According to RPBE+D3, the point defect V$_\text{Al}$[0] (site 1 of 6) in Al$_2$AsSb in P1 (24 atoms per supercell, pure elements as reference) (remark: doubtful: it includes the strain energy of another functional's geometry) has a ΔE$_f$ of 2.72 eV.
According to DFT-PBE, a (100)-oriented surface of SrCaGe in Pnma (8.2-Å-thick slab) has an electron work function of 2.31 eV.
At the DFT (r2SCAN) level, the (100) surface of Sc4YN5 in C2/m (9.4 Å film) shows an ionization potential (IP) of 3.85 eV.
According to PBE+D3, 3C-SiC in F-43m has a theoretical lowest direct band-gap energy E$_{dir}$ of 4.528 eV. Experiment gives SiC (F-43m) a smallest direct gap of 6.0 eV (cubic, 300 K).
According to DFT (LDA), the point defect Ge$_\text{Bi}$[0] (site 1 of 2) in GeBi$_4$Te$_7$ in P-3m1 (36 atoms per supercell, pure elements as reference) (remark: doubtful: it includes the strain energy of another functional's geometry) has a ΔE$_f$ of 0.92 eV.
At the DFT-PBEsol level, the point defect B$_\text{Ge}$ in Ge$_3$N$_4$ in I-43d (substitution level 1/12) shows a cell spin magnetic moment of 0.999 Bohr magnetons and a maximum local spin moment of 0.074 Bohr magnetons.
At the vdW-DF-cx level, NaLiTaNbO$_6$ in R3 (remark: doubtful: it includes the strain energy of another functional's geometry) shows an enthalpy of mixing ΔH$_{mix}$ from the R3 end members Li$_2$TaNbO$_6$ and Na$_2$TaNbO$_6$ of 19.48 meV/atom.
According to SCAN, the (11-20) surface of CuPt-ordered In2PAs in R3m (6.3 Å film) has a theoretical energy band gap of 0.79 eV.
According to HSE06@PBE, Li3Cl2Br in Immm has a theoretical energy band gap of 6.74 eV.
According to DFT (r2SCAN), half-Heusler TiCoSb in F-43m has an a of 5.853 Å, a crystal density of 7.572 g/cm³, a mean distance to the closest neighbouring atom of 2.534 Å and a mean interatomic distance between titanium and its 4 nearest neighbouring atoms of 2.534 Å. In the lab, it shows a = 5.872 Å (MgAgAs type (half-Heusler)).
At the DFT (r2SCAN) level, the (11-20) surface of δ-WN in P-6m2 (8.5 Å film) shows a mean distance to the closest neighbouring atom of 2.132 Å, a slab thickness d between the centres of the outermost atoms of 7.024 Å and a minimum interatomic distance of 2.088 Å.
According to DFT (r2SCAN), the point defect In$_\text{Si}$ (site 1 of 5) in Co$_2$Ni$_2$Si$_7$Ge in Fmm2 (substitution level 1/14) has an energy of substitution of 1.55 eV.